Relaxed structures from a DFT study of a regular O atom near the interface of amorphous SiO2 on β-Ga2O3(-201)

They can include metastable forms and reference structures, such as a clean host or a free molecule. Learned potentials proposed many of the starting structures, and made any amorphous part.

A reaction's end (Ga60HO156Si33, charge +1), relaxed in r2SCAN:
250
Lattice="10.5862 0 0 0.3246 10.5813 0 0 0 27.0751" pbc="T T T"
Ga 4.099 6.817 0.31
Ga 7.992 0.588 0.361
Ga 10.262 2.894 0.639
Ga 1.76 4.76 0.694
O 9.774 1.114 0.843
O 3.508 5.159 0.884
O 5.819 7.166 0.91
O 8.05 9.392 0.895
O 8.981 6.561 1.079
O 2.065 0.344 1.219
O 1.415 3.035 1.152
Ga 6.375 8.835 1.301
O 10.773 8.893 1.266
O 6.945 1.634 1.412
O 3.031 7.994 1.381
O 4.114 2.378 1.484
O 6.296 4.476 1.471
O 5.133 10.108 1.507
O 9.07 3.864 1.581
O 0.832 5.97 1.703
Ga 4.56 4.083 2.225
Ga 0.144 0.081 2.274
Ga 5.318 1.206 2.328
Ga 7.444 3.23 2.301
Ga 6.583 6.105 2.339
Ga 9.035 8.444 2.257
Ga 2.473 2.088 2.413
Ga 1.471 7.549 2.426
Ga 3.52 9.608 2.397
Ga 9.692 5.457 2.548
O 7.198 7.994 2.976
O 0.788 1.509 3.334
O 1.706 9.314 3.328
O 9.522 10.044 3.266
O 2.986 3.662 3.43
O 5.082 5.672 3.406
O 10.045 7.286 3.422
O 3.485 0.733 3.459
O 5.787 2.865 3.457
O 7.958 5.316 3.463
O 6.354 0.102 3.646
O 8.525 2.277 3.671
O 4.526 8.547 3.676
O 10.704 4.376 3.756
O 2.305 6.539 3.8
Ga 8.03 0.596 4.163
Ga 10.226 2.671 4.206
Ga 1.837 4.814 4.218
Ga 4.036 6.877 4.244
Ga 6.192 9.037 4.245
Ga 1.523 9.431 5.21
Ga 3.4 0.923 5.294
Ga 5.595 3.066 5.256
Ga 7.78 5.21 5.297
Ga 9.922 7.324 5.276
O 5.073 1.406 5.888
O 7.27 3.551 5.894
O 9.459 5.66 5.921
O 1.01 7.783 5.866
O 3.191 9.835 5.868
O 0.035 0.037 6.018
O 6.583 6.404 6.029
O 8.713 8.511 5.994
O 7.875 0.713 6.055
O 2.239 2.121 6.085
O 10.086 2.807 6.086
O 4.44 4.242 6.079
O 1.667 4.91 6.093
O 3.841 7.029 6.096
O 6.004 9.152 6.076
Ga 2.069 6.668 7.037
Ga 9.375 10.043 7.036
Ga 6.091 0.348 7.104
Ga 0.673 1.552 7.093
Ga 8.297 2.447 7.083
Ga 2.883 3.648 7.073
Ga 10.507 4.538 7.106
Ga 5.057 5.784 7.068
Ga 7.19 7.921 7.089
Ga 4.223 8.784 7.102
O 9.482 1.22 8.119
O 3.268 5.407 8.067
O 5.426 7.535 8.094
O 2.679 8.161 8.143
O 7.603 9.668 8.078
O 4.855 10.333 8.112
O 6.754 1.867 8.176
O 1.101 3.316 8.169
O 8.946 3.949 8.167
O 0.561 6.073 8.164
O 10.392 8.951 8.245
O 1.681 0.479 8.331
O 8.225 6.819 8.3
O 3.883 2.622 8.382
O 6.061 4.738 8.362
Ga 9.924 7.273 8.793
Ga 1.496 9.38 8.834
Ga 3.371 0.927 8.924
Ga 5.574 3.054 8.938
Ga 7.769 5.14 8.884
Ga 3.082 5.522 9.856
Ga 5.212 7.7 9.939
Ga 7.424 9.809 9.937
Ga 9.297 1.365 9.983
Ga 0.922 3.428 10.033
O 6.936 8.094 10.411
O 9.14 10.246 10.41
O 4.72 6.006 10.526
O 0.399 1.772 10.592
O 3.162 1.15 10.745
O 2.603 3.929 10.656
O 9.776 7.319 10.655
O 4.141 8.965 10.659
O 1.286 9.362 10.679
O 5.985 0.348 10.839
O 5.466 3.252 10.825
O 7.618 5.197 10.775
O 10.265 4.543 10.884
O 2.073 6.603 11.013
O 8.178 2.375 11.13
Ga 7.926 7.05 11.603
Ga 10.194 9.198 11.618
Ga 5.849 4.941 11.655
Ga 0.249 6.175 11.732
Ga 3.611 2.709 11.83
Ga 2.655 8.5 11.752
Ga 1.458 0.779 11.917
Ga 6.503 1.808 11.97
Ga 8.756 4.002 11.967
Ga 4.685 10.457 11.956
O 8.619 8.645 12.451
O 6.325 6.454 12.628
O 10.391 0.162 12.671
O 2.929 10.105 12.687
O 4.814 1.611 12.776
Ga 2.844 5.843 12.754
O 0.682 7.884 12.837
O 1.992 2.352 12.88
O 4.145 4.46 12.873
O 8.978 5.952 12.908
O 1.21 5.149 12.995
O 3.614 7.412 12.999
O 6.959 3.708 13.152
O 5.66 9.349 13.19
O 7.5 0.714 13.382
O 9.71 3.012 13.386
Ga 9.232 1.244 13.509
Ga 7.432 9.484 13.534
Ga 0.887 3.503 13.774
H 4.473 4.262 13.782
Ga 5.346 7.6 13.755
Si 8.437 6.591 14.408
O 7.37 7.83 14.508
Si 0.6 7.869 14.484
Si 6.958 3.926 14.809
O 1.694 6.827 15.033
O 9.779 7.262 15.023
O 0.875 9.387 14.975
O 7.833 5.26 15.142
O 5.417 4.121 15.374
O 4.851 7.187 15.431
O 9.367 0.619 15.49
O 7.566 2.585 15.518
O 0.959 4.136 15.459
Si 1.573 5.519 16.015
Si 0.594 10.527 16.071
O 1.27 1.216 16.182
O 3.152 5.299 16.262
Si 8.112 1.34 16.391
O 3.414 2.804 16.427
Si 4.253 4.178 16.563
O 6.972 0.296 16.842
Si 4.886 7.978 16.794
O 3.926 9.314 16.854
O 6.421 8.457 17.13
Si 2.228 2.057 17.24
O 0.678 5.983 17.262
O 0.514 9.756 17.462
O 8.94 1.818 17.664
O 4.834 4.503 18.046
Si 6.81 9.763 17.983
O 4.333 7.097 18.055
O 3.068 1.054 18.155
O 8.111 4.223 18.247
O 1.389 2.992 18.269
Si 3.856 10.115 18.274
Si 10.767 6.318 18.75
O 5.423 10.153 18.781
Si 8.5 2.788 18.88
Si 4.976 5.901 18.915
O 9.162 6.49 18.891
Si 1.028 9.282 18.942
O 6.548 6.248 19.026
O 8.052 9.516 18.996
O 2.619 9.496 19.146
Si 7.942 5.502 19.243
O 0.815 7.716 19.197
O 7.157 2.192 19.565
Si 0.723 3.49 19.68
O 0.669 5.105 19.69
O 9.812 2.874 19.811
O 10.573 10.112 19.88
Si 9.023 9.771 20.283
O 4.306 5.858 20.385
O 7.952 4.905 20.742
Si 6.946 1.537 21.047
O 1.513 3.067 21.001
O 8.071 0.398 21.13
O 5.458 0.924 21.212
O 9.132 8.515 21.299
O 3.308 10.29 21.73
Si 4.403 5.572 21.995
O 7.32 2.679 22.122
Si 7.305 4.297 22.103
Si 4.155 0.799 22.169
O 5.746 4.698 22.222
O 3.544 2.269 22.307
Si 2.346 3.329 22.362
O 3.043 4.784 22.408
O 0.9 8.768 22.551
Si 9.839 8.615 22.765
Si 2.172 9.768 22.832
O 4.528 6.875 22.955
O 1.186 0.563 23.329
O 8.26 4.849 23.271
O 9.267 9.955 23.494
O 4.672 0.403 23.646
O 9.341 7.293 23.563
O 1.393 3.096 23.681
O 3.089 9.181 24.023
Si 8.274 6.202 24.158
O 6.746 6.658 24.249
Si 0.874 1.725 24.381
Si 5.223 7.15 24.428
O 9.878 1.588 24.707
Si 4.422 9.883 24.662
O 5.497 8.716 24.814
Si 8.973 0.217 24.873
O 7.651 0.686 25.647
O 4.283 6.571 25.596
O 8.704 5.828 25.652
O 1.599 1.467 25.829
O 9.926 9.697 25.911
O 4.058 10.567 26.088
O 0.257 7.229 26.321
O 1.812 9.396 26.323
Si 2.237 0.211 26.653
O 10.712 4.634 26.716
Si 0.385 8.787 26.687
Si 9.8 6.052 26.786

A reaction's end (Ga60HO156Si33, charge +1), relaxed in r2SCAN:
250
Lattice="10.5862 0 0 0.3246 10.5813 0 0 0 27.0751" pbc="T T T"
Ga 4.103 6.845 0.297
Ga 8.001 0.601 0.373
Ga 10.269 2.895 0.637
Ga 1.763 4.77 0.686
O 9.789 1.111 0.846
O 3.517 5.175 0.846
O 5.827 7.18 0.904
O 8.056 9.403 0.903
O 1.43 3.037 1.127
O 8.972 6.538 1.054
O 2.079 0.335 1.226
Ga 6.383 8.845 1.318
O 10.768 8.889 1.272
O 6.953 1.641 1.425
O 3.043 8.006 1.39
O 4.124 2.386 1.484
O 6.3 4.48 1.466
O 5.145 10.119 1.533
O 9.08 3.857 1.588
O 0.844 5.975 1.706
Ga 4.561 4.098 2.214
Ga 0.158 0.085 2.281
Ga 5.325 1.219 2.345
Ga 7.448 3.242 2.31
Ga 6.589 6.111 2.329
Ga 9.04 8.465 2.275
Ga 2.48 2.1 2.407
Ga 1.484 7.554 2.426
Ga 3.531 9.616 2.415
Ga 9.698 5.463 2.535
O 7.205 8.003 2.983
O 0.797 1.526 3.326
O 1.714 9.32 3.336
O 9.533 10.057 3.278
O 2.986 3.684 3.409
O 5.085 5.684 3.394
O 10.041 7.289 3.422
O 3.495 0.75 3.467
O 5.789 2.877 3.466
O 7.958 5.315 3.455
O 6.364 0.111 3.663
O 8.528 2.287 3.679
O 4.535 8.553 3.692
O 10.712 4.391 3.755
O 2.316 6.552 3.805
Ga 8.038 0.608 4.177
Ga 10.232 2.686 4.199
Ga 1.845 4.828 4.223
Ga 4.048 6.88 4.259
Ga 6.199 9.046 4.261
Ga 1.55 9.423 5.222
Ga 3.422 0.937 5.304
Ga 5.602 3.076 5.267
Ga 7.779 5.216 5.292
Ga 9.938 7.321 5.282
O 5.095 1.414 5.906
O 7.281 3.555 5.899
O 9.457 5.659 5.915
O 1.023 7.782 5.873
O 3.216 9.849 5.873
O 0.065 0.034 6.03
O 6.592 6.407 6.036
O 8.733 8.509 6.013
O 7.893 0.715 6.07
O 2.266 2.139 6.09
O 10.093 2.809 6.08
O 4.447 4.252 6.086
O 1.682 4.918 6.096
O 3.858 7.035 6.108
O 6.023 9.164 6.095
Ga 9.402 10.036 7.04
Ga 6.108 0.355 7.124
Ga 0.707 1.559 7.079
Ga 8.31 2.454 7.083
Ga 2.898 3.674 7.1
Ga 10.512 4.545 7.091
Ga 5.06 5.786 7.092
Ga 2.087 6.67 7.067
Ga 7.208 7.917 7.102
Ga 4.242 8.799 7.115
O 9.511 1.216 8.099
O 1.101 3.314 8.144
O 3.281 5.421 8.104
O 0.548 6.073 8.14
O 5.456 7.541 8.095
O 2.695 8.194 8.123
O 7.617 9.677 8.098
O 4.874 10.348 8.149
O 6.787 1.865 8.217
O 8.965 3.94 8.192
O 8.238 6.822 8.329
O 10.408 8.961 8.281
O 1.705 0.502 8.358
O 3.91 2.63 8.393
O 6.089 4.72 8.354
Ga 9.946 7.273 8.824
Ga 7.781 5.138 8.908
Ga 1.523 9.389 8.855
Ga 3.389 0.956 8.96
Ga 5.593 3.059 8.97
Ga 9.368 1.342 9.932
Ga 3.104 5.568 9.936
Ga 5.274 7.651 9.94
Ga 7.417 9.839 9.948
Ga 0.911 3.451 9.995
O 6.966 8.126 10.448
O 9.128 10.274 10.443
O 4.8 5.963 10.48
O 0.431 1.79 10.599
O 2.588 3.923 10.57
O 2.005 6.794 10.744
O 9.81 7.317 10.688
O 4.165 8.893 10.661
O 1.321 9.455 10.701
O 3.244 1.18 10.815
O 7.625 5.181 10.796
O 5.967 0.377 10.885
O 5.527 3.185 10.875
O 10.336 4.592 10.917
O 8.326 2.302 11.266
Ga 7.979 7.045 11.604
Ga 10.22 9.181 11.6
Ga 0.487 6.186 11.684
Ga 5.732 4.937 11.805
Ga 2.661 8.359 11.75
Ga 1.498 0.71 11.907
Ga 3.511 2.878 11.887
Ga 4.671 10.351 11.857
Ga 6.509 1.866 11.959
Ga 8.779 4.146 11.987
O 8.663 8.651 12.481
O 6.368 6.482 12.636
O 10.397 0.172 12.656
O 2.968 10.017 12.673
O 4.19 4.409 12.835
O 0.715 7.87 12.819
O 4.768 1.605 12.869
O 1.98 2.316 12.919
O 8.969 5.951 12.942
Ga 9.147 1.405 12.981
O 1.43 5.156 12.987
O 3.655 7.286 12.988
O 6.968 3.665 13.168
O 5.69 9.403 13.198
O 7.473 0.76 13.344
O 9.704 3.108 13.347
Ga 7.483 9.511 13.541
Ga 3.093 5.695 13.604
Ga 0.868 3.542 13.727
Ga 5.383 7.645 13.722
H 4.697 1.585 13.831
Si 8.409 6.584 14.418
Si 0.563 7.89 14.456
O 7.374 7.856 14.527
Si 6.99 3.869 14.83
O 0.883 9.386 14.934
O 1.666 6.852 15.037
O 9.776 7.238 15.031
O 7.786 5.26 15.153
O 0.751 4.187 15.436
O 4.816 7.237 15.394
O 7.656 2.546 15.504
O 5.485 3.942 15.471
O 9.263 0.407 15.579
O 3.146 5.156 15.637
Si 1.504 5.497 15.948
Si 0.491 10.45 16.082
O 1.148 1.157 16.267
Si 8.107 1.263 16.381
O 3.236 2.782 16.392
Si 4.176 4.094 16.401
Si 4.846 8.037 16.757
O 3.907 9.387 16.82
O 6.853 0.344 16.854
O 6.375 8.482 17.134
Si 2.11 2.015 17.285
O 0.944 5.95 17.361
O 0.504 9.568 17.421
O 8.903 1.716 17.697
O 4.48 4.574 17.916
O 4.23 7.143 17.979
Si 6.752 9.796 17.99
O 3.016 1.067 18.198
O 8.074 4.138 18.155
O 1.289 2.97 18.307
Si 3.808 10.122 18.28
Si 10.748 6.282 18.748
O 9.128 6.425 18.672
Si 4.858 5.913 18.803
O 6.46 6.13 18.783
O 5.364 10.146 18.809
Si 8.431 2.726 18.852
Si 0.992 9.22 18.93
O 8.003 9.544 18.994
Si 7.885 5.463 19.077
O 2.584 9.447 19.124
O 0.736 7.672 19.281
O 7.059 2.188 19.538
Si 0.609 3.456 19.717
O 0.53 5.069 19.729
O 9.702 2.839 19.837
O 10.556 10.116 19.823
O 4.288 5.897 20.313
Si 9.007 9.808 20.255
O 7.887 4.974 20.617
Si 6.936 1.556 21.042
O 1.391 3.059 21.047
O 8.11 0.465 21.096
O 5.492 0.871 21.277
O 9.101 8.565 21.29
O 3.312 10.284 21.715
Si 4.38 5.595 21.926
Si 7.292 4.36 22.002
O 3.543 2.305 22.141
O 7.321 2.741 22.063
O 5.728 4.731 22.143
Si 4.133 0.821 22.157
Si 2.334 3.339 22.328
O 3.02 4.802 22.326
O 0.88 8.797 22.524
Si 9.819 8.668 22.752
Si 2.16 9.783 22.812
O 4.505 6.883 22.905
O 8.263 4.933 23.148
O 1.185 0.592 23.288
O 9.278 10.02 23.486
O 9.308 7.36 23.562
O 4.534 0.531 23.695
O 1.476 3.097 23.709
O 3.056 9.196 24.019
Si 8.261 6.23 24.115
O 6.721 6.639 24.243
Si 0.929 1.724 24.388
Si 5.213 7.189 24.367
O 5.527 8.771 24.629
Si 4.399 9.898 24.64
O 9.937 1.606 24.75
Si 9.001 0.25 24.885
O 8.714 5.804 25.592
O 4.274 6.688 25.571
O 7.682 0.732 25.657
O 1.683 1.426 25.81
O 9.923 9.695 25.903
O 4.086 10.458 26.13
O 0.236 7.226 26.312
O 1.802 9.375 26.336
Si 2.264 0.167 26.667
O 10.707 4.633 26.711
Si 0.369 8.78 26.69
Si 9.781 6.04 26.756

A reaction's end (Ga60HO156Si33, charge +1), relaxed in r2SCAN:
250
Lattice="10.5862 0 0 0.3246 10.5813 0 0 0 27.0751" pbc="T T T"
Ga 4.101 6.84 0.323
Ga 8.003 0.605 0.372
Ga 10.277 2.899 0.631
Ga 1.77 4.772 0.691
O 9.79 1.119 0.844
O 3.52 5.173 0.877
O 5.83 7.183 0.904
O 8.06 9.406 0.895
O 8.978 6.547 1.05
O 1.429 3.046 1.149
O 2.066 0.345 1.234
Ga 6.386 8.85 1.303
O 10.769 8.895 1.265
O 6.955 1.651 1.417
O 3.039 8.013 1.388
O 4.123 2.391 1.481
O 6.306 4.487 1.46
O 5.144 10.122 1.513
O 9.085 3.867 1.575
O 0.844 5.987 1.692
Ga 4.571 4.098 2.22
Ga 0.163 0.092 2.277
Ga 5.327 1.222 2.33
Ga 7.456 3.249 2.299
Ga 6.598 6.117 2.324
Ga 9.044 8.469 2.267
Ga 2.485 2.106 2.415
Ga 1.48 7.561 2.426
Ga 3.533 9.62 2.407
Ga 9.705 5.469 2.527
O 7.213 8.008 2.973
O 0.803 1.526 3.334
O 1.716 9.325 3.329
O 9.537 10.063 3.267
O 3.001 3.679 3.425
O 7.97 5.325 3.447
O 5.098 5.687 3.396
O 10.054 7.296 3.414
O 3.504 0.751 3.458
O 5.797 2.885 3.456
O 6.37 0.118 3.641
O 8.536 2.297 3.668
O 0.134 4.396 3.744
O 4.542 8.557 3.677
O 2.322 6.552 3.795
Ga 8.043 0.616 4.159
Ga 10.239 2.693 4.193
Ga 1.853 4.829 4.221
Ga 4.053 6.885 4.246
Ga 6.207 9.054 4.242
Ga 1.554 9.434 5.211
Ga 3.434 0.946 5.293
Ga 5.612 3.091 5.255
Ga 7.79 5.23 5.281
Ga 9.95 7.325 5.273
O 5.106 1.426 5.89
O 7.291 3.569 5.885
O 9.469 5.664 5.909
O 1.033 7.791 5.865
O 3.221 9.857 5.853
O 0.069 0.043 6.016
O 7.904 0.725 6.048
O 6.602 6.422 6.023
O 8.746 8.52 5.989
O 2.278 2.146 6.079
O 10.11 2.819 6.074
O 4.459 4.263 6.079
O 1.688 4.924 6.09
O 3.863 7.045 6.096
O 6.033 9.18 6.071
Ga 9.411 10.043 7.023
Ga 6.117 0.368 7.107
Ga 0.721 1.561 7.067
Ga 8.325 2.462 7.056
Ga 2.915 3.674 7.091
Ga 10.53 4.553 7.092
Ga 5.067 5.805 7.078
Ga 2.094 6.682 7.056
Ga 7.219 7.936 7.078
Ga 4.246 8.814 7.091
O 9.516 1.225 8.08
O 1.133 3.318 8.142
O 3.282 5.423 8.085
O 0.561 6.086 8.134
O 5.467 7.575 8.071
O 2.705 8.206 8.117
O 7.636 9.686 8.069
O 4.878 10.357 8.12
O 6.806 1.88 8.187
O 8.978 3.946 8.182
O 1.709 0.506 8.339
O 6.097 4.747 8.334
O 8.258 6.844 8.303
O 10.414 8.974 8.279
O 3.93 2.629 8.39
Ga 9.96 7.285 8.826
Ga 5.616 3.073 8.944
Ga 7.794 5.163 8.86
Ga 1.53 9.4 8.857
Ga 3.398 0.948 8.963
Ga 9.341 1.374 9.904
Ga 3.083 5.583 9.907
Ga 5.263 7.762 9.906
Ga 7.437 9.833 9.918
Ga 1.009 3.422 9.996
O 4.771 6.059 10.396
O 6.986 8.121 10.423
O 9.127 10.307 10.449
O 0.379 1.825 10.61
O 2.663 3.931 10.612
O 2.024 6.835 10.719
O 9.822 7.325 10.693
O 4.17 8.97 10.68
O 1.314 9.472 10.705
O 5.948 0.37 10.764
O 3.128 1.177 10.783
O 5.64 3.283 10.831
O 7.673 5.205 10.761
O 10.434 4.63 10.861
O 8.283 2.35 11.272
Ga 5.691 5.04 11.621
Ga 7.991 7.061 11.61
Ga 10.221 9.205 11.608
Ga 0.544 6.224 11.678
Ga 8.901 4.179 11.839
Ga 2.694 8.391 11.75
Ga 1.48 0.709 11.898
Ga 6.419 1.787 11.904
Ga 3.529 2.812 11.977
Ga 4.651 10.457 11.956
O 8.673 8.654 12.489
O 6.366 6.461 12.591
O 10.378 0.198 12.666
O 2.938 10.021 12.705
O 4.765 1.607 12.754
O 0.722 7.865 12.825
Ga 9.116 1.442 12.917
O 1.92 2.332 12.915
O 4.271 4.417 12.873
O 8.939 5.913 12.949
O 1.466 5.161 12.982
O 3.67 7.268 12.965
O 5.712 9.379 13.172
O 7.472 0.763 13.316
O 9.642 3.167 13.307
O 6.646 3.604 13.536
H 5.649 3.704 13.486
Ga 7.488 9.518 13.547
Ga 3.117 5.698 13.649
Ga 0.83 3.565 13.717
Ga 5.397 7.634 13.704
Si 8.419 6.546 14.436
O 7.373 7.811 14.507
Si 0.574 7.87 14.46
O 0.876 9.364 14.945
O 1.682 6.829 15.044
O 9.789 7.209 15.028
Si 6.989 3.865 15.159
O 7.839 5.246 15.256
O 0.712 4.197 15.426
O 4.797 7.222 15.373
O 9.228 0.324 15.665
O 7.718 2.529 15.68
O 3.129 5.123 15.722
O 5.524 3.994 15.848
Si 1.483 5.483 15.971
Si 0.474 10.39 16.123
O 1.11 1.107 16.323
Si 8.114 1.189 16.498
O 3.184 2.751 16.484
Si 4.094 4.069 16.583
Si 4.822 8.001 16.753
O 3.876 9.344 16.846
O 6.825 0.311 16.933
O 6.352 8.439 17.14
Si 2.067 1.952 17.35
O 0.896 5.94 17.372
O 0.508 9.48 17.443
O 8.918 1.605 17.824
O 4.212 7.101 17.972
Si 6.716 9.735 18.03
O 4.272 4.538 18.119
O 8.121 4.08 18.177
O 2.97 0.997 18.261
Si 3.774 10.053 18.318
O 1.232 2.907 18.358
O 9.078 6.398 18.684
O 6.409 6.015 18.755
Si 10.699 6.247 18.766
Si 8.44 2.679 18.921
Si 4.798 5.902 18.87
O 5.328 10.065 18.852
Si 0.966 9.161 18.966
O 7.966 9.471 19.032
Si 7.855 5.409 19.083
O 2.56 9.366 19.167
O 0.688 7.623 19.333
O 7.033 2.201 19.573
O 0.483 5.031 19.741
Si 0.587 3.422 19.768
O 10.525 10.081 19.834
O 9.684 2.803 19.937
Si 8.977 9.777 20.277
O 4.285 6.002 20.392
O 7.848 4.943 20.628
O 8.067 0.443 21.099
Si 6.903 1.549 21.064
O 1.418 3.057 21.076
O 5.446 0.887 21.262
O 9.083 8.545 21.322
O 3.278 10.31 21.734
Si 7.263 4.346 22.026
Si 4.369 5.624 21.984
O 7.286 2.726 22.099
Si 4.116 0.823 22.182
O 5.704 4.734 22.177
O 3.538 2.311 22.25
Si 2.329 3.353 22.375
O 3.009 4.818 22.364
O 0.867 8.805 22.554
Si 9.806 8.662 22.777
Si 2.146 9.792 22.841
O 4.504 6.901 22.968
O 8.243 4.934 23.157
O 1.176 0.596 23.34
O 9.253 10.02 23.491
O 9.306 7.355 23.592
O 4.587 0.474 23.685
O 1.436 3.12 23.735
O 3.062 9.195 24.029
Si 8.256 6.223 24.136
O 6.723 6.648 24.284
Si 0.889 1.747 24.411
Si 5.21 7.179 24.432
O 9.893 1.624 24.742
Si 4.396 9.898 24.668
O 5.503 8.753 24.757
Si 8.976 0.256 24.885
O 8.722 5.779 25.602
O 4.26 6.634 25.605
O 7.657 0.724 25.661
O 1.619 1.464 25.848
O 9.921 9.712 25.901
O 4.056 10.531 26.12
O 0.232 7.237 26.3
O 1.798 9.395 26.333
Si 2.236 0.199 26.672
O 10.726 4.637 26.707
Si 0.367 8.79 26.684
Si 9.793 6.042 26.757
